First-principles data

compound	symmetry	theory	remark	result
Cs3BaMg2F9	P-3m1	DFT-r2SCAN	-	average electron effective mass 0.49 mₑ
SrCdSbH	P3m1	DFT-HSE06	-	theoretical VBM–CBM gap 1.73 eV
SrSnSb2	I4/mcm	r2SCAN+rVV10	-	n(Sn 5s) per atom summed over filled states 1.5; barycentre of the filled part of the Sn 5s band referenced to the Fermi energy -7.64 eV; n(Sn 5p) per atom summed over filled states 2.4; n(Sb 5s) per atom summed over filled states 1.7; barycentre of the filled part of the Sb 5s band referenced to the Fermi energy -8.86 eV; n(Sb 5p) per atom summed over filled states 3.9
Ga2Cr4O9	P-3c1	r2SCAN+U	-	maximum integrated spin magnetization within an atomic sphere 2.44 μB; energy of the lowest competing magnetic order relative to the lowest altermagnetic order -14 meV per magnetic atom
Li8BaAg4	I4/mmm	DFT-r2SCAN	-	ε2 at 3 eV excluding the intraband (Drude) term 2.2; ε2 at 5 eV excluding the intraband (Drude) term 2.4
Zr3VSe6	R-3	DFT-r2SCAN	-	elastic constant C15 -5.7 GPa
Cu5AgZn6	Cmmm	DFT-r2SCAN	metallic, and in good metals electrons carry most of the heat	bulk-to-shear modulus ratio 3.82; longitudinal sound velocity 4.45 km/s; shear-wave speed cs 1.96 km/s; mean sound velocity vm 2.21 km/s; θD 280 K; minimum lattice thermal conductivity 0.84 W/(m·K)
PrPdIn	P-62m	DFT-r2SCAN	-	modulus of rigidity 25.2 GPa; E-modulus 68.9 GPa; transverse contraction ratio 0.36; D_calc 8.50 g/cm³; bulk modulus −V(∂P/∂V) 84.9 GPa; A^U 1.5
CuGeAsSe	R3m	DFT-r2SCAN	-	modulus of rigidity 31.7 GPa; E-modulus 82.8 GPa; transverse contraction ratio 0.30; D_calc 5.54 g/cm³; bulk modulus −V(∂P/∂V) 70.3 GPa; A^U 0.59
Zr5In2C3	R-3m	DFT-r2SCAN	-	ε2 at 0.5 eV excluding the intraband (Drude) term 31; ε2 at 0.75 eV excluding the intraband (Drude) term 25; ε2 at 1 eV excluding the intraband (Drude) term 23; ε2 at 1.25 eV excluding the intraband (Drude) term 18; ε2 at 1.5 eV excluding the intraband (Drude) term 17; ε2 at 2 eV excluding the intraband (Drude) term 18
Rb(NH3)2I	C2/c	r2SCAN+rVV10	-	effective hole mass for density of states calculations 8.2 mₑ; effective density of states for holes at T = 300 K 5.9e+20 cm⁻³; energy offset between the first and second valence bands 0.02 eV
LaFe9Ge4	I4/mcm	DFT-r2SCAN	-	formation energy from the elements -0.18 eV/atom